{"compound": "rock-salt ZrN", "space_group": "Fm-3m", "system": "dilute Pd solute", "method": "r2SCAN", "remark": "it replaces Zr; with a chemical potential of -2.72 eV for the replaced atom", "heat of solution from its element [eV]": 1.49}